AuAgIn3Sn (Pmm2), external pressure of 1.5 GPa / DFT-PBEsol / density of electronic states g(E) within roughly 0.2 eV on either side of the Fermi level 0.359 states/eV per atom
YCoNiB2 (I-4m2) / hybrid DFT (HSE06) / density of electronic states g(E) within roughly 0.2 eV on either side of the Fermi level 0.285 states/eV per atom / Voigt–Reuss–Hill shear modulus 120.8 GPa / E_VRH 287.4 GPa / C11 371.8 GPa / C12 97.47 GPa / C13 88.22 GPa
CaRhP (P-6m2) / OFR2 (remark: doubtful) / density of electronic states g(E) within roughly 0.2 eV on either side of the Fermi level 0.717 states/eV per atom
Y6AlGaN2 (Fm-3m), +2.25% shear strain between [110] and [001] / DFT (LDA) / density of electronic states g(E) within roughly 0.2 eV on either side of the Fermi level 0.359 states/eV per atom / E_strain 2.108 meV per atom / shear stress 1.486 GPa